Compound & Symmetry & System & Functional & Strain energy per atom [meV per atom] & Mean biaxial stress (tension positive) [GPa] \\
\hline
In4PbGe3Te4 & No. 6 & (001) in-plane biaxial strain of +1.5% & r²SCAN+D3(BJ) & 3.296 & 1.065 \\